At the WC level, VMn2Si (space group P4/mmm) (+1.5% biaxial strain in the (001) plane) shows a magnetization M of 0.2 μB per atom.